Calculated properties

| formula | space group | case | method | remark | result |
|---|---|---|---|---|---|
| surface-hydroxylated m-HfO2(-111) (2.3 OH_t and 2.3 OH_br per nm²) | - | Sb atom (in C4H12N2Sb; bonded to 2 N, and to O of the surface) of the adsorbed product of the step O-H* + Sb(NMe2)3 → O-Sb(NMe2)2* + HNMe2, adsorbate coverage of 0.76 per nm² | r²SCAN ΔSCF on r²SCAN+rVV10 geometries | not checked against measurements; the product may have lower forms | initial-state part of the Sb 3d5/2 shift (relative to Sb bonded to 3 N in gaseous Sb(NMe2)3) 1.57 eV |
| amorphous HfO2 on amorphous SiO2 | - | O atom (bonded to 1 H at 1.01 Å, 1 Si at 1.65 Å and 1 Hf at 2.24 Å; bonded to the added H; 0.2 Å into the amorphous HfO2 from the interface) at interstitial H (charge +1; 0.1 Å into the amorphous SiO2 from the interface) in a stack | HSE06 ΔSCF | atoms' shifts narrowly missed their lab check; one small model of the interface | O 1s BE shift vs. the same atom without the defect 2.54 eV |
| Al | #225 | Ge randomly substituted for Al, 25.0 defects per 100 lattice sites | DFT-PBEsol | - | typical spacing from one germanium atom to the closest other germanium atom 2.92 Å; typical nearest-neighbor distance from Ge to Al 2.79 Å; typical spacing from one aluminum atom to the closest other aluminum atom 2.82 Å |
| a Si vacancy near the interface of HfO2 on Si(001) | - | 8.5 Å into the Si from interface 2, the lower (001) face of Si against HfO2, at a site bonded to 4 Si | DFT (r2SCAN) | one site in one model; a nearby site is lower; a lower state of another sort isn't counted; the same calculation in HSE06 missed its lab check | ε(+1/0) − E_VBM, Si 0.03 eV |
| InAlP2 | #115 | substitutional Cl on the P site (Cl_P) | hybrid DFT (HSE06) | - | transition level (0/+2) above Ev 1.28 eV; transition level (0/+2) below Ec 0.99 eV |
| amorphous mixed oxide of indium, gallium and zinc in the atomic proportions 2:1:1 | - | In atom (neighbours O at 2.12, 2.13, 2.17, 2.17, 2.19 and 2.61 Å; nearest metal Ga at 3.04 Å; 4.5 Å from the defect) at an O vacancy with one H 2.0 Å away (charge 0; as H on metal; the missing O was bonded to 1 In, 1 Ga and 1 Zn; the metals nearest to the vacant site are Ga at 1.7 Å, In at 2.3 Å, Zn at 2.6 Å, Zn at 2.9 Å and Ga at 3.4 Å) | HSE06 on r²SCAN geometries | not checked against measurements; a learned potential made the glass; this method's Ga and In couplings were 30 to 70% too small in two measured radicals; the isotropic part lacks core polarization; this form is never the stable one in HSE06 | isotropic ¹¹⁵In HFCC 33.5 MHz; principal ¹¹⁵In hyperfine coupling constant of least magnitude 32.6 MHz; principal value of A(¹¹⁵In) with the second-largest magnitude 32.7 MHz; ¹¹⁵In hyperfine interaction along the principal axis of strongest coupling 35.1 MHz |
| dissociation of adsorbed C2H2 to adsorbed CHC and H on Sc/Si-terminated ScSi(010) (unit cell with c < a < b) | - | - | r²SCAN+rVV10//rev-vdW-DF2 | the same calculation in rev-vdW-DF2 missed its lab check | activation energy from the adsorbed reactant 1.00 eV; saddle-point energy with respect to the gaseous reactant -1.21 eV |
| layered hexagonal ZnO doped with 8.33 cat% Ca, held flat | - | lattice-matched in plane to wurtzite (0001), biaxially strained by -1%, one SQS supercell (Zn44Ca4O48) | DFT (LDA) | not checked against measurements | energy above the wurtzite film 285.5 meV per formula unit |
| pre-reaction complex of the gas-phase ligand exchange SiH2I2 + Al(C2H5)3 → SiH2ICH2CH3 + Al(C2H5)2I | - | spin multiplicity 1 | PBE0-D3(BJ)//ωB97X-D3(BJ) | not checked against measurements | ΔH(298 K) relative to separated reactants -33.0 kJ/mol |
| m-ZrO2 | - | substitutional Ta on the Zr site (Ta_Zr), net magnetization 0 μB (q = +1), 1 μB (q = 0) | DFT (r2SCAN) | - | configuration coordinate displacement ΔQ for the +1/0 transition 1.16 amu^½ Å; ΔR_max between charge states +1 and 0 0.09 Å |
| ZrO2:(La,W) in the polar Pca2₁ phase, on 12.5% and 6.25% of cation sites respectively | - | σ = 0, Zr26La4W2O64 SQS (one configuration), lowest path found for P reversal of 32 f.u., no constraint on the path | DFT-PBEsol | not checked against measurements; the path passes a structure below both polar states; its saddle is one of uniform reversal | ΔEsw (switching barrier) 4.7 meV per formula unit |
| amorphous mixed oxide of indium, gallium and zinc in the atomic proportions 1:3:2 | - | O atom (bonded to 2 In, 1 Ga and 1 Zn; 2.91 Å from the defect) at interstitial H (charge -1; as a hydroxyl; nearest metals Zn at 2.3 Å, Zn at 2.4 Å, Ga at 2.6 Å, In at 2.6 Å and In at 3.0 Å) | DFT (r2SCAN) | not checked against measurements; a learned potential made the glass; metals trap two of the electrons, and in HSE06 such forms are almost never as stable as charge +1; without the cell's charged background, about 0.2 eV higher per unit of positive charge; with the core hole its sign may differ | initial-state ΔBE(O 1s) vs. the O mean in the defect-free film -0.48 eV; initial-state contribution to the O 1s binding energy shift, referenced to the same atom with no defect present -0.25 eV |
| bare (0001)-oriented Ru | - | gain peak (mostly the antisymmetric deformation of CH3 bonded to C; the higher in wavenumber of 2 such) in the infrared difference spectrum (after less before, reacting groups only, field normal to the surface, 20 cm-1 line width) of the step SiH3(NiPr2) → SiH3* + NiPr2*, simulation cell of 1.0 nm² | r²SCAN+rVV10 | not checked against measurements; the product may have lower forms | per-cell gain in infrared absorption intensity, given as that of one equally tall line 4.5 km/mol |
| MgZnO2 (Pmc21) with Ce on 12.5% of the Zn sites (2.6×10²¹ cm⁻³) | - | ordered alloy, periodic array of neutral dopants, at the undoped r2SCAN lattice, no spin-orbit coupling | TASK on r²SCAN geometries | not checked against measurements; its carriers are neither clearly free nor bound | doping-induced valence band edge shift (aligned at the host cores) -0.131 eV; retained spectral weight at the valence band maximum (VBM) 85 %; Ce share of the VB edge 0.2 %; VBM exchange splitting ΔEex (minority − majority) 0.003 eV |
| gaseous Zr(NCO)(OMe)3 | - | name: (isocyanato)trimethoxozirconium | G0W0@ωB97X-D3(BJ)//ωB97X-D3(BJ) | not checked against measurements | vertical ionization energy from occupied level 7 (counted from the HOMO, degenerate levels as one) 15.5 eV; vertical ionization energy from occupied level 8 (counted from the HOMO, degenerate levels as one) 15.6 eV; vertical ionization energy from occupied level 9 (counted from the HOMO, degenerate levels as one) 15.7 eV; vertical ionization energy from occupied level 10 (counted from the HOMO, degenerate levels as one) 16.8 eV; vertical ionization energy from occupied level 11 (counted from the HOMO, degenerate levels as one) 22.1 eV; vertical ionization energy from occupied level 12 (counted from the HOMO, degenerate levels as one) 27.6 eV |
| amorphous mixed oxide of indium, gallium and zinc in the atomic proportions 2:1:3 | - | Ga atom (bonded to 4 O at 1.80 to 1.88 Å), defect-free, melt-quenched sample 7 | r²SCAN with semicore states | such values missed their lab check; a learned potential made the glass | ⁷¹Ga NMR quadrupolar coupling parameter C_Q -14.6 MHz |